## [TiO(H2O)5]²⁺(aq), singlet with an octahedral ligand arrangement
B3LYP-D4/C-PCM with no outer waters results
max. harmonic vib. freq.: 3833 cm^-1

## free-standing (110) slab of tetragonal (P42/nmc) HfO2 with 6 cation layers, 4 adsorbed H2O per face per 26 Å² surface unit cell, indices based on a 3.6 × 3.6 × 5.2 Å unit cell
one-shot HSE06 on r²SCAN+rVV10 orbitals and geometries results
remark: not checked against measurements; some molecules are loosely bound and turn easily; sensitive to the arrangement of H; the k-mesh can miss a band edge
VBM depth below the mean vacuum level of the two faces: 7.29 eV
electron affinity χ (two-surface average): 1.12 eV
calculated band-gap energy (counting any surface states): 6.18 eV

## CH3N(C)CH3(ads) → CH3N(C)CH2(ads) + H(ads) on the W(110) surface
harmonic transition-state theory on r²SCAN+rVV10//rev-vdW-DF2 results
remark: the same calculation in rev-vdW-DF2 missed its lab check on barriers
log10 of the forward rate coefficient in s⁻¹ at 200 °C: 6.7
log10 of the forward rate coefficient in s⁻¹ at 300 °C: 7.7
log10 of the forward rate coefficient in s⁻¹ at 400 °C: 8.5
log10 kb (s⁻¹ per site, unit coverages) at 300 °C: 3.3

## amorphous Ga-Zn-O with Ga:Zn = 1:2, O atom (neighbours Ga at 1.85 Å (which has 4 O), Zn at 1.97 Å (3 O), Zn at 2.06 Å (3 O), Zn at 2.09 Å (5 O); 2.75 Å from the defect) at an O vacancy (charge 0; the missing O was bonded to 1 Ga and 2 Zn; nearest metals Ga at 1.5 Å, Zn at 1.6 Å, Zn at 2.0 Å, Ga at 3.1 Å and Zn at 3.6 Å)
HSE06 ΔSCF on r²SCAN geometries results
remark: not checked against measurements; a learned potential made the glass
O 1s BE shift vs. mean O BE of the defect-free film: -0.40 eV